weberite-type Na₂MgInF₇
functional: r2SCAN meta-GGA
average partial charge on sodium by Bader partitioning: 0.91 e
average partial charge on magnesium by Bader partitioning: 1.79 e
average partial charge on indium by Bader partitioning: 2.21 e
average partial charge on fluorine by Bader partitioning: -0.83 e

La2MgAg (space group P4/mmm)
functional: r2SCAN meta-GGA
nearest-neighbour bond length d(La–Ag): 3.37 Å
nearest-neighbour bond length d(La–Mg): 3.37 Å

Ca2CdSnBr8 (space group P2/m)
functional: HSE06 hybrid DFT
theoretical direct band gap: 3.93 eV
theoretical E_gap with SO coupling: 3.47 eV
theoretical min. direct gap (incl. SOC): 3.88 eV

AlZr₄N₃ (space group P6₃/mmc, #194)
functional: r2SCAN meta-GGA
interband imaginary permittivity ε″ at 0.5 eV: 47
interband imaginary permittivity ε″ at 0.75 eV: 48
interband imaginary permittivity ε″ at 1 eV: 62
interband imaginary permittivity ε″ at 1.25 eV: 36
interband imaginary permittivity ε″ at 1.5 eV: 32
interband imaginary permittivity ε″ at 2 eV: 28